crystal, system, functional, remark, net Hf growth per cycle at 300 °C [atoms/nm²], net Si growth per cycle at 300 °C [atoms/nm²], net Hf growth per cycle at 400 °C [atoms/nm²], net Si growth per cycle at 400 °C [atoms/nm²]
"thermal ALD of HfSi on Si-terminated HfSi(210) (axes b < c < a) from HfCpCl3, then SiH3CH3", "doses: 10 Pa for 2 s then 100 Pa for 10 s, with 5 s purges", a mean-field microkinetic model on RPBE//rev-vdW-DF2 (worse than guessing on published processes), "this model missed its lab check; the model has no sink for the precursor's carbon, so any that stays limits growth; no growth of HfSi, with solid SiC favoured; that may be false, as this functional puts deposition too far uphill", 0.00, 0.00, 0.00, 0.00